{"formula": "Si (silicon)", "case": "substitutional F, neutral, 1 unpaired electron, F relaxed off the site, like an interstitial beside a vacancy", "xc": "r2SCAN", "remark": "rough, as its spin state depends on the k-points; rough, as an atom is too loosely held to be harmonic", "on-site force constant of F along the softest direction [eV/Å²]": 1.2, "F self-force constant in the principal direction of intermediate stiffness [eV/Å²]": 1.7, "maximum principal value of the onsite force-constant tensor Φ_ii of the fluorine atom [eV/Å²]": 24.8}
{"formula": "zinc-blende GaP", "sg": "F-43m", "case": "F on P's site, charge +2, F relaxed off the site", "xc": "r2SCAN", "on-site force constant of F along the softest direction [eV/Å²]": 1.9, "F self-force constant in the principal direction of intermediate stiffness [eV/Å²]": 3.2, "maximum principal value of the onsite force-constant tensor Φ_ii of the fluorine atom [eV/Å²]": 4.6}